Computed values

Task: estimate the RPBE//rev-vdW-DF2 result for the reaction Rh(EtCp)(cod)* + O* → Rh(cyclo[CH2CH2CHCHCH2CHCHCH])(EtCp)* + OH* on Rh(111) precovered with 7.6 O per nm² (1.57 nm² cell, cod: 1,5-cyclooctadiene) (remark: includes a transfer of charge that depends on the cell, and is probably overstated; the layer has a lower arrangement that the search missed; the layer rearranges into a higher form than its reference, and a lower one may exist; the search may have missed a lower arrangement of the layer).
Answer: activation barrier from the separately adsorbed reactants 0.89 eV

Q: What does r2SCAN+rVV10//rev-vdW-DF2 give for the reaction ZrCp2Cl2* + AlCl2* → ZrCp2Cl* + AlCl3* on Al-terminated D023-ZrAl3(110) (remark: the same calculation in rev-vdW-DF2 missed its lab check; a lower minimum lies just before the saddle; the top lies below the separated reactants or products)?
A: The activation barrier from the separately adsorbed reactants is -0.23 eV.

Q: What does r2SCAN+rVV10//rev-vdW-DF2 give for the reaction Ru(C2H5)Cp(CO)2* + O* → Ru(cyclo[CCHCHCHCH])(C2H5)(CO)2* + OH* on Ru(10-11) (remark: the same calculation in rev-vdW-DF2 missed its lab check)?
A: The activation barrier from the separately adsorbed reactants is 0.99 eV.

Task: estimate the rev-vdW-DF2 result for the conversion of adsorbed Al(C2H5)2 and adsorbed NiCl2 into adsorbed Al(C2H5)2Cl and adsorbed NiCl on Al-terminated NiAl(100) (remark: this method missed its lab check).
Answer: activation barrier from the separately adsorbed reactants 0.56 eV

Q: What does rev-vdW-DF2 give for the reaction HCl* + O* → OH* + Cl* on Si/Ti-terminated Ti5Si3(0001) (remark: this method missed its lab check; the program warned about an electronic state; an adsorbed atom has sunk below the surface)?
A: The activation barrier from the separately adsorbed reactants is 0.31 eV.

Task: estimate the r2SCAN+rVV10//rev-vdW-DF2 result for the conversion of adsorbed AlH2 and adsorbed NiCl2 into adsorbed AlH2Cl and adsorbed NiCl on Al-terminated Ni2Al3(10-11) (remark: the same calculation in rev-vdW-DF2 missed its lab check).
Answer: activation barrier from the separately adsorbed reactants 0.83 eV

Task: estimate the optB88-vdW//rev-vdW-DF2 result for O* + NH3* → OH* + NH2* on Si-terminated Mo5Si3(110) (remark: the same calculation in rev-vdW-DF2 missed its lab check; the barrier may be too low, as DFT didn't follow the whole path).
Answer: activation barrier from the separately adsorbed reactants 0.91 eV

Task: estimate the rev-vdW-DF2 result for MoF5* + SiI3* → MoF4* + SiFI3* over the Mo/Si-terminated (110) surface of the tetragonal polymorph of MoSi2 (remark: this method missed its lab check; only an estimate, as no saddle converged; further bonds break past the saddle).
Answer: activation barrier from the separately adsorbed reactants 0.83 eV

Task: estimate the rev-vdW-DF2 result for CH2C(O)CHC(CH2)O* + O* → CH2C(O)CHC(CH)O* + OH* on Pt(111) (remark: this method missed its lab check).
Answer: activation barrier from the separately adsorbed reactants 1.61 eV

Task: estimate the optB88-vdW//rev-vdW-DF2 result for Ru(CH3CH(CH2)CH3)Cl3(ad) + H(ad) → RuCl3(ad) + CH3CH(CH3)CH3(ad) (RuAl(110) slab, Al/Ru termination) (remark: the same calculation in rev-vdW-DF2 missed its lab check).
Answer: activation barrier from the separately adsorbed reactants 0.88 eV

Q: What does r2SCAN+rVV10//rev-vdW-DF2 give for the reaction MoH2(EtCp)2* + O* → MoH2(cyclo[C(CHCH3)CHCHCHCH])(EtCp)* + OH* on Mo(110) precovered with 9.1 O per nm² (slab cell with a surface area of 1.75 nm²) (remark: the same calculation in rev-vdW-DF2 missed its lab check on clean surfaces' barriers; an adsorbate's ring lies on the surface, and has nearly left its metal; a lower minimum lies just before the saddle)?
A: The activation barrier from the separately adsorbed reactants is 1.28 eV.

Q: What does rev-vdW-DF2 give for the reaction N2H4* + F* → NH2NH* + HF* on Ir(111) precovered with 7.8 F per nm² (1.03 nm² cell) (remark: this method missed its lab check on clean surfaces' barriers; a lower minimum lies just before the saddle)?
A: The activation barrier from the separately adsorbed reactants is 0.65 eV.

Q: What does r2SCAN+rVV10//rev-vdW-DF2 give for the reaction of adsorbed SiH4 with adsorbed Cl to form adsorbed SiH3 and HCl on the Si-terminated (210) surface of HfSi (lattice constants b < c < a) (remark: the same calculation in rev-vdW-DF2 missed its lab check; the path's real top is probably higher; only an estimate, as no saddle converged; a reactant or product has no intact minimum)?
A: The activation barrier from the separately adsorbed reactants is 2.10 eV.

Task: estimate the RPBE//rev-vdW-DF2 result for the reaction H2* + O* → OH* + H* on Si-terminated Mo3Si(110) precovered with 14.8 Si per nm² (1.35 nm² cell) (remark: the surface itself rearranges; the layer has a lower arrangement that the search missed; the barrier may be too high, as the path starts above the reactants' lowest state; a lower path, on which other bonds change too, may exist).
Answer: activation barrier from the separately adsorbed reactants 2.08 eV and reverse activation barrier from the separately adsorbed products 1.84 eV

Q: What does rev-vdW-DF2 give for the reaction Ta(N(CH3)2)5(NH2)* + H* → Ta(N(CH3)2)4(NH2)* + HN(CH3)2* on N-terminated ε-TaN(10-11) (remark: this method missed its lab check; only an estimate, as no saddle converged)?
A: The activation barrier from the separately adsorbed reactants is 0.49 eV.

Task: estimate the RPBE//rev-vdW-DF2 result for the reaction Si3H8* + Cl* → SiH3SiH2SiH2* + HCl* on Si-terminated MnP-type RhSi(011) (axes b < a < c) precovered with 7.6 Cl per nm² (slab cell with a surface area of 1.58 nm²) (remark: an adsorbed state may be short-lived; the layer rearranges into a higher form than its reference, and a lower one may exist).
Answer: activation barrier from the separately adsorbed reactants 2.39 eV